{"compound": "Y2Zn5In", "space_group": "Cmcm", "method": "r2SCAN meta-GGA", "unscreened Drude plasma energy [eV]": 3.23, "smallest eigenvalue of the unscreened plasma frequency tensor [eV]": 2.42, "lowest plasmon energy [eV]": 12.87, "−ε′/ε″ (633 nm)": 0.38, "α_s (opaque sample) [%]": 40, "luminous transmittance of a 10 nm thick film [%]": 30}
{"compound": "CrIr2", "space_group": "Pnma", "method": "r2SCAN meta-GGA", "magnitude of the spin contribution to the chromium magnetic moment in the presence of SOC [μ_B]": 2.06}
{"compound": "C7H7AgO3S", "space_group": "P2_1/c", "method": "HSE06 hybrid DFT", "calculated energy gap [eV]": 4.73}
{"compound": "K2U3O8(IO3)4", "space_group": "P-1", "method": "r2SCAN meta-GGA", "electron effective mass m_n* (density of states) [m_e]": 22, "effective DOS N_c (T = 300 K) [per cm³]": 2.5e+21, "energy separation to the next conduction band [eV]": 0.00, "effective hole mass [m_e]": 26, "density of states effective mass of holes [m_e]": 13, "effective valence band density of states (300 K) [per cm³]": 1.1e+21}
{"compound": "RbAgPuS3", "space_group": "Cmcm", "method": "r2SCAN+rVV10", "ΔH_f [eV/atom]": -1.42}
{"compound": "Mg3Rh2Zn", "space_group": "Cmmm", "method": "r2SCAN meta-GGA", "unscreened Drude plasma energy [eV]": 5.20, "smallest eigenvalue of the unscreened plasma frequency tensor [eV]": 4.31, "lowest plasmon energy [eV]": 14.36, "−ε′/ε″ (633 nm)": 0.68, "α_s (opaque sample) [%]": 34, "luminous transmittance of a 10 nm thick film [%]": 34}
{"compound": "Ru4ZnSi3", "space_group": "P4/mmm", "method": "r2SCAN meta-GGA", "Ru 4d projected DOS at the Fermi level (states/eV per Ru atom)": 0.71, "Zn 3d projected DOS at the Fermi level (states/eV per Zn atom)": 0.041, "Si 3p projected DOS at the Fermi level (states/eV per Si atom)": 0.11}
{"compound": "BaSr(CN2)Br2", "space_group": "Cm", "method": "r2SCAN meta-GGA", "4p-projected electron count per Br site in the occupied bands": 5.8, "centroid of the occupied Br 4p PDOS (E_VBM = 0) [eV]": -1.86}
{"compound": "Ba2IrAgZn6", "space_group": "Fm-3m", "method": "r2SCAN meta-GGA", "ε″ (interband, 0.5 eV)": 20, "ε″ (interband, 0.75 eV)": 32, "ε″ (interband, 1 eV)": 14, "ε″ (interband, 1.25 eV)": 6.5, "ε″ (interband, 1.5 eV)": 8.9, "ε″ (interband, 2 eV)": 15}
{"compound": "ThReCl", "space_group": "P-3m1", "method": "r2SCAN+rVV10", "Fermi-level DOS including spin-orbit effects [per eV per atom]": 0.49}
{"compound": "La5FeAu2", "space_group": "Pbam", "method": "r2SCAN meta-GGA", "average atomic basin volume of lanthanum from Bader analysis [Å3]": 26.4, "average atomic basin volume of iron from Bader analysis [Å3]": 26.4, "average atomic basin volume of gold from Bader analysis [Å3]": 35.2}
{"compound": "Tl2HfI4Br2", "space_group": "C2/m", "method": "r2SCAN+rVV10", "electron effective mass m_n* (density of states) [m_e]": 1.6, "effective DOS N_c (T = 300 K) [per cm³]": 5e+19, "energy separation to the next conduction band [eV]": 0.28, "effective hole mass [m_e]": 0.98, "density of states effective mass of holes [m_e]": 2.0, "effective valence band density of states (300 K) [per cm³]": 7e+19}